Relaxed structures from a DFT study of Sb on As's site at the Ga core of the 30° Shockley partial in GaAs (F-43m)

They can include metastable forms and reference structures, such as a clean host or a free molecule. Learned potentials proposed many of the starting structures, and made any amorphous part.

The defect in the dipole's cell (As287Ga288Sb), relaxed in r2SCAN:
576
Lattice="21.4436 -19.6645 0.9696 20.3312 19.6645 -0.8532 0 0 16.0337" pbc="T T T"
As 12.492 9.39 -0.352
Ga 28.725 10.237 -0.286
As 17.195 6.126 -0.182
Ga 26.448 6.959 -0.186
As 19.486 9.396 -0.165
As 26.426 9.402 -0.202
Ga 14.823 10.202 -0.238
Ga 21.801 10.214 -0.155
As 14.846 12.668 -0.221
As 21.913 2.854 -0.062
Ga 17.257 3.673 -0.114
Ga 24.207 3.681 -0.076
As 24.15 6.13 -0.142
Ga 19.51 6.942 -0.146
As 21.804 12.667 -0.126
Ga 17.177 13.484 -0.144
Ga 24.117 13.488 -0.148
As 17.232 15.945 -0.069
As 24.14 15.938 -0.074
Ga 15.212 0.401 0.045
Ga 19.566 16.78 -0.034
As 12.966 -0.465 0.126
Ga 22.043 0.403 0.051
Ga 12.989 -2.924 0.272
Ga 26.844 -2.874 0.268
As 29.273 -6.972 0.419
As 31.61 -3.659 0.435
Ga 10.737 -6.297 0.451
Ga 31.597 -6.135 0.514
As 10.757 -3.895 0.465
As 8.397 -7 0.597
Ga 6.112 -2.893 0.737
Ga 33.978 -2.946 0.81
As 6.154 -0.431 0.935
Ga 3.913 0.427 0.975
As 41.161 -0.417 1.075
Ga 38.883 0.43 1.131
Sb 34.072 -0.351 1.168
As 4.225 2.874 1.216
Ga 6.601 3.649 1.317
As 6.643 6.117 1.395
Ga 34.486 3.763 1.503
As 34.53 6.201 1.531
Ga 8.987 6.903 1.573
Ga 11.324 10.227 1.628
As 11.431 2.788 1.698
As 32.167 3.049 1.718
As 13.69 6.116 1.727
Ga 29.892 7.031 1.697
As 29.892 9.457 1.701
As 9.583 -0.636 1.827
Ga 13.743 3.654 1.805
As 27.614 6.151 1.811
Ga 16.013 6.934 1.806
As 15.999 9.393 1.779
As 22.962 9.398 1.846
Ga 18.321 10.211 1.835
Ga 25.269 10.22 1.811
As 25.267 12.665 1.838
As 18.442 2.857 1.914
As 25.37 2.861 1.936
Ga 20.744 3.676 1.93
Ga 27.655 3.702 1.894
As 20.681 6.128 1.867
Ga 22.988 6.948 1.863
As 18.333 12.669 1.861
Ga 20.654 13.489 1.886
As 29.972 -0.417 2.038
As 20.695 15.944 1.96
Ga 23.014 16.778 1.952
As 16.333 -0.421 2.079
As 23.203 -0.422 2.075
Ga 11.783 0.367 2.082
Ga 18.611 0.408 2.058
Ga 25.487 0.41 2.059
As 18.722 -16.775 2.194
Ga 21.046 -15.953 2.172
As 21.109 -13.497 2.249
As 21.043 -3.686 2.197
Ga 16.426 -2.872 2.201
Ga 23.349 -2.874 2.208
Ga 16.507 -12.652 2.306
Ga 23.435 -12.687 2.27
As 16.506 -10.208 2.329
As 23.45 -10.23 2.296
Ga 18.818 -9.398 2.288
As 25.762 -6.969 2.322
As 18.792 -6.949 2.271
Ga 14.173 -6.158 2.33
Ga 21.102 -6.138 2.262
As 14.142 -3.713 2.278
As 28.04 -3.692 2.31
Ga 11.89 -9.45 2.445
Ga 25.777 -9.43 2.352
As 11.89 -7.03 2.45
Ga 28.083 -6.154 2.396
Ga 9.584 -3.027 2.427
Ga 30.355 -2.838 2.355
Ga 32.038 0.729 2.447
As 30.447 -10.279 2.496
As 32.788 -6.958 2.549
Ga 7.243 -6.179 2.623
As 7.257 -3.744 2.69
Ga 35.134 -6.182 2.754
As 35.185 -3.724 2.82
Ga 37.534 -2.89 2.916
Ga 7.49 0.343 2.905
As 2.777 -0.424 2.951
Ga 0.516 0.424 3.001
As 37.778 -0.431 3.133
Ga 35.527 0.428 3.249
As 7.813 2.786 3.308
As 35.626 2.898 3.46
Ga 10.189 3.556 3.643
As 10.167 6.051 3.603
Ga 33.381 7.021 3.557
Ga 31.065 3.899 3.733
As 31.047 6.302 3.701
Ga 12.491 6.912 3.706
As 12.495 9.39 3.655
Ga 28.73 10.253 3.725
As 14.945 2.849 3.847
As 17.195 6.127 3.827
Ga 26.453 6.969 3.819
As 19.488 9.398 3.843
As 26.431 9.413 3.806
Ga 14.827 10.197 3.775
As 14.852 12.659 3.795
As 28.838 2.876 3.876
Ga 17.255 3.672 3.896
Ga 24.208 3.683 3.933
As 24.155 6.134 3.869
Ga 19.51 6.943 3.863
Ga 21.804 10.218 3.853
As 21.811 12.671 3.88
Ga 17.179 13.482 3.87
Ga 24.125 13.497 3.857
As 17.232 15.941 3.948
As 24.163 15.945 3.923
Ga 15.137 0.399 4.048
As 21.914 2.857 3.951
Ga 19.565 16.775 3.983
As 12.867 -0.438 4.133
As 19.765 -0.414 4.083
As 26.606 -0.423 4.104
Ga 22.053 0.407 4.073
Ga 28.874 0.397 4.061
As 22.185 -16.782 4.165
Ga 24.526 -15.96 4.195
Ga 17.593 -15.934 4.221
As 17.58 -3.683 4.217
As 24.526 -3.695 4.236
Ga 19.878 -2.865 4.192
As 17.649 -13.483 4.292
As 24.59 -13.503 4.275
Ga 19.965 -12.671 4.263
As 19.971 -10.218 4.291
Ga 15.354 -9.392 4.345
Ga 22.289 -9.409 4.296
As 15.331 -6.95 4.335
As 22.267 -6.955 4.277
Ga 24.585 -6.151 4.309
Ga 17.633 -6.131 4.277
Ga 12.959 -2.891 4.261
Ga 26.836 -2.871 4.276
Ga 26.933 -12.715 4.361
As 13.052 -10.217 4.436
As 26.955 -10.244 4.368
As 29.295 -6.948 4.421
Ga 10.717 -6.194 4.441
As 10.698 -3.771 4.447
As 31.652 -3.59 4.416
Ga 29.286 -9.428 4.473
Ga 31.622 -6.085 4.509
As 8.399 -6.979 4.605
Ga 6.142 -2.869 4.732
Ga 34.035 -2.853 4.818
As 6.259 -0.421 4.905
Ga 3.991 0.406 4.939
Ga 32.234 0.682 4.918
As 41.167 -0.426 5.117
As 34.362 -0.422 5.226
Ga 38.902 0.421 5.165
As 4.244 2.861 5.214
Ga 6.628 3.61 5.317
As 6.656 6.093 5.394
Ga 34.519 3.801 5.475
As 34.542 6.228 5.538
Ga 8.993 6.9 5.572
Ga 11.326 10.234 5.63
As 9.436 -0.578 5.678
As 11.423 2.776 5.715
As 32.238 3.012 5.663
As 13.688 6.113 5.736
Ga 29.89 7.05 5.723
As 29.889 9.475 5.724
Ga 13.726 3.649 5.815
As 27.615 6.159 5.818
Ga 16.011 6.932 5.816
As 16.002 9.391 5.79
Ga 18.323 10.21 5.844
Ga 25.27 10.226 5.819
As 25.27 12.67 5.845
As 18.437 2.858 5.925
As 25.375 2.865 5.946
Ga 20.74 3.677 5.94
Ga 27.659 3.708 5.851
As 20.681 6.129 5.876
Ga 22.988 6.95 5.87
As 22.963 9.4 5.854
As 18.341 12.668 5.872
Ga 20.663 13.49 5.894
As 30.242 -0.345 6.015
As 20.712 15.944 5.968
Ga 23.035 16.782 5.952
As 16.296 -0.414 6.077
As 23.201 -0.418 6.108
Ga 11.608 0.324 6.11
Ga 18.583 0.408 6.064
Ga 25.484 0.415 6.093
As 18.73 -16.78 6.201
Ga 21.05 -15.95 6.181
As 21.043 -3.682 6.214
Ga 16.402 -2.863 6.208
Ga 23.351 -2.87 6.221
As 21.113 -13.495 6.258
Ga 23.438 -12.68 6.278
Ga 16.518 -12.64 6.31
As 16.511 -10.197 6.342
As 23.457 -10.222 6.303
Ga 18.821 -9.391 6.3
As 25.778 -6.955 6.326
As 18.792 -6.942 6.287
Ga 14.158 -6.133 6.337
Ga 21.103 -6.134 6.275
As 14.112 -3.688 6.279
As 28.073 -3.667 6.305
Ga 30.389 -2.792 6.333
Ga 11.878 -9.407 6.446
Ga 25.786 -9.419 6.356
As 11.865 -6.977 6.442
Ga 28.103 -6.135 6.395
As 30.451 -10.279 6.499
As 32.789 -6.947 6.549
Ga 9.54 -2.859 6.451
Ga 7.242 -6.161 6.632
As 7.256 -3.732 6.7
Ga 35.132 -6.174 6.756
As 35.188 -3.709 6.827
Ga 37.539 -2.888 6.933
As 2.832 -0.42 6.938
Ga 7.609 0.319 6.99
Ga 0.563 0.421 7.008
As 37.753 -0.425 7.159
Ga 35.499 0.466 7.198
As 7.81 2.79 7.339
As 35.631 2.915 7.442
Ga 10.173 3.572 7.641
As 10.169 6.063 7.612
Ga 33.379 7.038 7.555
Ga 31.068 3.797 7.662
As 31.073 6.23 7.69
Ga 12.491 6.919 7.711
As 12.496 9.398 7.66
Ga 28.726 10.265 7.74
As 17.193 6.125 7.836
Ga 26.45 6.968 7.824
As 26.429 9.414 7.815
Ga 14.828 10.205 7.78
As 14.854 12.671 7.799
As 14.935 2.849 7.855
As 28.821 2.905 7.87
Ga 17.244 3.671 7.905
Ga 24.207 3.687 7.936
As 24.151 6.136 7.878
Ga 19.507 6.943 7.871
As 19.489 9.398 7.853
Ga 21.804 10.218 7.861
As 21.813 12.671 7.89
Ga 17.185 13.485 7.877
Ga 24.127 13.499 7.864
As 24.164 15.948 7.935
Ga 29.008 0.464 7.978
As 21.911 2.858 7.96
As 17.246 15.945 7.957
Ga 19.583 16.777 7.991
As 12.83 -0.426 8.136
As 19.732 -0.411 8.097
As 26.724 -0.409 8.085
Ga 15.101 0.398 8.055
Ga 22.029 0.407 8.089
As 22.198 -16.782 8.169
Ga 24.539 -15.963 8.19
Ga 17.612 -15.937 8.225
As 17.56 -3.675 8.227
As 24.55 -3.683 8.241
Ga 19.863 -2.862 8.202
As 17.655 -13.485 8.297
As 24.596 -13.505 8.277
Ga 19.971 -12.67 8.27
As 19.979 -10.216 8.298
Ga 22.297 -9.405 8.303
As 15.314 -6.938 8.343
As 22.279 -6.949 8.283
Ga 17.621 -6.125 8.286
Ga 24.599 -6.141 8.312
Ga 12.932 -2.872 8.277
Ga 26.868 -2.865 8.273
Ga 26.939 -12.718 8.352
As 13.033 -10.19 8.443
As 26.957 -10.246 8.369
Ga 15.345 -9.383 8.351
As 29.293 -6.951 8.426
Ga 10.702 -6.153 8.448
As 10.665 -3.731 8.446
As 31.634 -3.608 8.416
Ga 29.288 -9.432 8.477
Ga 31.62 -6.103 8.518
As 8.395 -6.97 8.615
Ga 6.141 -2.868 8.738
Ga 33.998 -2.899 8.817
As 6.26 -0.415 8.925
Ga 4 0.414 8.949
As 34.277 -0.426 9.136
As 41.194 -0.423 9.125
Ga 38.917 0.423 9.171
As 4.243 2.87 9.22
Ga 6.616 3.646 9.31
As 6.65 6.118 9.401
Ga 34.552 3.801 9.471
As 34.541 6.227 9.531
Ga 32.219 0.674 9.596
Ga 8.993 6.907 9.578
Ga 11.328 10.23 9.639
As 11.415 2.786 9.718
As 32.233 3.054 9.687
As 13.686 6.117 9.743
Ga 29.908 7.016 9.709
As 29.894 9.453 9.72
As 9.429 -0.554 9.797
Ga 13.718 3.653 9.821
As 27.619 6.162 9.823
Ga 16.009 6.933 9.823
As 16.001 9.392 9.796
Ga 25.266 10.224 9.827
As 18.426 2.855 9.933
As 25.377 2.864 9.947
Ga 20.732 3.675 9.947
Ga 27.653 3.715 9.869
As 20.675 6.127 9.885
Ga 22.982 6.949 9.879
As 22.959 9.399 9.863
Ga 18.323 10.211 9.852
As 18.342 12.67 9.881
As 25.266 12.668 9.854
Ga 20.665 13.492 9.903
As 20.719 15.947 9.982
Ga 23.045 16.783 9.965
As 16.241 -0.411 10.104
As 23.239 -0.416 10.091
As 30.145 -0.404 10.083
Ga 11.603 0.341 10.129
Ga 18.542 0.405 10.081
Ga 25.536 0.414 10.068
As 18.739 -16.78 10.21
Ga 21.063 -15.953 10.187
As 21.05 -3.681 10.212
Ga 16.382 -2.86 10.222
Ga 23.36 -2.869 10.221
As 21.117 -13.497 10.265
Ga 23.444 -12.685 10.283
Ga 16.523 -12.643 10.313
As 16.511 -10.201 10.34
As 23.46 -10.226 10.31
Ga 18.824 -9.392 10.303
As 25.778 -6.958 10.333
As 18.796 -6.943 10.285
Ga 21.108 -6.133 10.277
As 14.087 -3.68 10.295
As 28.07 -3.677 10.319
Ga 25.787 -9.422 10.36
Ga 14.143 -6.125 10.351
Ga 28.104 -6.146 10.405
Ga 30.404 -2.868 10.371
As 30.451 -10.274 10.509
Ga 11.865 -9.378 10.46
As 11.837 -6.935 10.467
Ga 9.525 -2.848 10.469
As 32.788 -6.951 10.559
Ga 7.238 -6.167 10.639
As 7.255 -3.739 10.705
Ga 35.129 -6.174 10.761
As 35.179 -3.703 10.831
Ga 37.533 -2.89 10.932
As 2.868 -0.417 10.965
Ga 0.585 0.419 11.028
Ga 7.563 0.376 10.964
As 37.71 -0.421 11.139
Ga 35.452 0.48 11.163
As 7.782 2.826 11.339
As 35.625 2.921 11.452
Ga 10.155 3.573 11.634
As 10.164 6.063 11.623
Ga 33.385 7.023 11.555
Ga 31.04 3.804 11.724
As 31.073 6.229 11.703
Ga 12.489 6.913 11.72
As 12.494 9.391 11.671
Ga 28.733 10.249 11.74
As 17.187 6.121 11.845
Ga 26.45 6.97 11.832
As 26.43 9.414 11.821
Ga 14.825 10.199 11.785
As 14.85 12.665 11.802
As 14.923 2.844 11.865
As 28.802 2.9 11.891
Ga 17.24 3.665 11.916
Ga 24.205 3.685 11.941
As 24.152 6.135 11.882
Ga 19.503 6.94 11.881
As 19.486 9.395 11.861
Ga 21.802 10.217 11.871
As 21.814 12.671 11.9
Ga 17.179 13.485 11.883
Ga 24.129 13.497 11.875
As 21.912 2.856 11.96
As 17.231 15.948 11.964
As 24.172 15.95 11.951
Ga 19.569 16.777 11.994
As 19.756 -0.416 12.075
As 26.692 -0.421 12.105
Ga 15.047 0.395 12.103
Ga 22.047 0.405 12.067
Ga 28.959 0.465 12.067
As 22.2 -16.783 12.182
Ga 24.539 -15.964 12.197
Ga 17.617 -15.937 12.231
As 17.571 -3.684 12.22
As 24.545 -3.689 12.247
Ga 19.871 -2.867 12.2
As 12.739 -0.434 12.204
As 17.651 -13.485 12.304
As 24.595 -13.505 12.289
Ga 19.97 -12.672 12.276
As 19.976 -10.218 12.304
Ga 22.296 -9.408 12.309
As 15.323 -6.951 12.336
As 22.276 -6.952 12.289
Ga 17.628 -6.133 12.286
Ga 24.596 -6.148 12.321
Ga 12.926 -2.875 12.31
Ga 26.863 -2.877 12.29
Ga 26.933 -12.706 12.36
As 13.041 -10.211 12.427
As 26.953 -10.239 12.38
Ga 15.351 -9.394 12.352
As 29.29 -6.954 12.44
As 31.638 -3.625 12.449
Ga 29.286 -9.434 12.488
Ga 10.675 -6.117 12.493
Ga 31.621 -6.12 12.535
As 10.627 -3.661 12.507
As 8.387 -6.98 12.623
Ga 6.163 -2.897 12.751
Ga 34 -2.894 12.833
As 6.344 -0.437 12.932
Ga 4.054 0.414 12.982
As 34.262 -0.414 13.123
As 41.158 -0.421 13.11
Ga 38.878 0.427 13.168
As 4.246 2.873 13.233
Ga 6.602 3.676 13.318
As 6.645 6.136 13.411
Ga 34.54 3.809 13.492
As 34.535 6.232 13.543
Ga 8.99 6.909 13.589
Ga 11.325 10.225 13.65
Ga 32.213 0.669 13.711
As 11.379 2.772 13.737
As 32.225 3.053 13.728
Ga 29.9 7.015 13.726
As 29.894 9.446 13.725
Ga 13.713 3.631 13.835
As 13.674 6.1 13.756
As 27.611 6.16 13.831
Ga 16.002 6.924 13.833
As 15.994 9.387 13.804
Ga 25.265 10.214 13.837
As 18.438 2.854 13.936
Ga 27.636 3.718 13.897
As 20.679 6.126 13.891
Ga 22.985 6.945 13.886
As 22.958 9.394 13.871
Ga 18.318 10.207 13.86
As 18.336 12.666 13.886
As 25.259 12.658 13.868
Ga 20.659 13.49 13.91
As 25.362 2.861 13.953
Ga 20.742 3.674 13.953
As 20.707 15.946 13.984
Ga 23.03 16.782 13.971
As 16.312 -0.424 14.072
As 23.204 -0.423 14.09
As 30.129 -0.418 14.118
Ga 18.595 0.405 14.062
Ga 25.486 0.41 14.076
As 18.729 -16.778 14.221
Ga 21.055 -15.953 14.195
As 21.046 -3.686 14.217
Ga 16.411 -2.874 14.219
Ga 23.353 -2.874 14.228
As 21.111 -13.497 14.274
Ga 23.438 -12.685 14.292
Ga 16.52 -12.645 14.324
As 16.509 -10.203 14.348
As 23.454 -10.227 14.319
Ga 18.822 -9.396 14.311
As 25.77 -6.963 14.344
As 18.794 -6.947 14.292
Ga 14.165 -6.155 14.349
Ga 21.105 -6.138 14.284
As 14.123 -3.71 14.285
As 28.058 -3.684 14.335
Ga 11.616 0.359 14.271
Ga 11.88 -9.432 14.447
Ga 25.782 -9.426 14.373
As 11.869 -7.001 14.435
Ga 28.096 -6.154 14.419
Ga 30.392 -2.886 14.4
As 30.448 -10.276 14.52
As 32.784 -6.961 14.576
Ga 9.533 -2.999 14.631
Ga 7.233 -6.197 14.654
As 7.228 -3.765 14.741
Ga 35.127 -6.182 14.764
As 35.17 -3.72 14.84
Ga 37.517 -2.887 14.943
As 2.835 -0.416 14.949
Ga 0.555 0.421 15.007
Ga 7.343 0.409 15.029
As 37.696 -0.418 15.144
Ga 35.448 0.512 15.159
As 9.524 -0.621 15.303
As 7.758 2.836 15.341
As 35.619 2.945 15.47
As 10.155 6.063 15.634
Ga 33.379 7.009 15.582
Ga 10.153 3.576 15.666
As 31.06 6.23 15.713
Ga 12.486 6.911 15.733
Ga 31.03 3.803 15.772
As 14.949 2.843 15.871
As 28.786 2.899 15.897
As 19.754 -0.417 16.09
As 26.638 -0.423 16.093
Ga 28.895 0.459 16.063
As 22.19 -16.784 16.189
Ga 24.529 -15.964 16.211
Ga 17.606 -15.924 16.242
As 17.578 -3.688 16.231
Ga 19.875 -2.868 16.21
As 17.649 -13.477 16.317
As 24.588 -13.508 16.296
Ga 19.967 -12.669 16.287
As 19.974 -10.217 16.314
Ga 22.292 -9.409 16.32
As 15.327 -6.96 16.349
As 22.27 -6.955 16.299
Ga 24.589 -6.151 16.332
Ga 17.631 -6.137 16.296
As 24.532 -3.694 16.257
Ga 26.927 -12.715 16.38
As 13.041 -10.222 16.443
As 26.945 -10.249 16.394
Ga 15.349 -9.403 16.365
Ga 29.276 -9.446 16.5
